DFT results

trigonal GaFeRbF6 [P312] (+2.4% shear deformation between [0001] and [1-100]) was studied in HSE06, where its mean nearest-neighbour (NN) spacing equals 2.021 Å, its minimum first-shell distance around Rb equals 2.807 Å and its longest Rb bond length in the first coordination shell equals 2.887 Å.
orthorhombic Al5Ni2Sc [Immm] (at the lattice parameters of LaNi2Al5) was studied in PBEsol, where its mean nearest-neighbour (NN) spacing equals 2.451 Å and its average Sc-site bond length (18 nearest neighbors) equals 3.355 Å.
tetragonal Al2NiIr2MnHf2 [P-4m2] (at the lattice parameters of Ti2MnIr2NiAl2) was studied in PBEsol, where its mean nearest-neighbour (NN) spacing equals 2.572 Å and its average Hf-site bond length (8 nearest neighbors) equals 2.579 Å.
Na2SiSe3 [Cmc21] (+1% biaxial strain in the (001) plane, other dimensions held) was studied in HSE06, where its mean nearest-neighbour (NN) spacing equals 2.488 Å, its minimum first-shell distance around Na equals 2.959 Å and its longest Na bond length in the first coordination shell equals 3.173 Å.
triclinic IrLi2Br2Cl4 [P-1] ((001) plane strained biaxially by +2%, remaining dimensions unchanged) was studied in r²SCAN+D3(BJ), where its mean nearest-neighbour (NN) spacing equals 2.404 Å, its minimum first-shell distance around Br equals 2.461 Å and its longest Br bond length in the first coordination shell equals 2.773 Å.
V5Mn4Cu [P4/mmm] (on the lattice of Ti5Mn4Cu) was studied in r2SCAN, where its mean nearest-neighbour (NN) spacing equals 2.561 Å and its mean distance between the V site and its first-shell neighbors equals 2.721 Å.
Au5In [P4/mmm] was studied in r2SCAN (remark: doubtful: two programs disagree under PBEsol), where its mean nearest-neighbour (NN) spacing equals 2.840 Å and its min. NN distance for Au equals 2.831 Å.
Within HSE06, monoclinic Pb2NaYS4 [P2/m] (at the lattice parameters of YNaSn2S4) is found to have a mean nearest-neighbour (NN) spacing of 2.795 Å and an average Pb-site bond length (6 nearest neighbors) of 2.948 Å.
Within r2SCAN, tetragonal Cu2SiSe4 [I-42m] ((110) plane strained biaxially by +2.4%, remaining dimensions unchanged) is found to have a mean nearest-neighbour (NN) spacing of 2.327 Å, a minimum first-shell distance around Si of 2.298 Å and a longest Si bond length in the first coordination shell of 2.305 Å.
Within r2SCAN, rhombohedral Al2GaB2As5 [R3m] (at the lattice parameters of InAl2B2As5) is found to have a mean nearest-neighbour (NN) spacing of 2.270 Å and an average Ga-site bond length (4 nearest neighbors) of 2.433 Å.
hexagonal SnGa5Ba5 [P-6m2] ((0001) plane strained biaxially by +2.4%, remaining dimensions unchanged) was studied in r2SCAN, where its mean nearest-neighbour (NN) spacing equals 3.162 Å, its minimum first-shell distance around Ba equals 3.532 Å and its longest Ba bond length in the first coordination shell equals 4.461 Å.
Within r2SCAN, rhombohedral Al4CuCoW2 [R-3m] (at the lattice parameters of Ti2CoCuAl4) is found to have a mean nearest-neighbour (NN) spacing of 2.524 Å and an average W-site bond length (14 nearest neighbors) of 2.816 Å.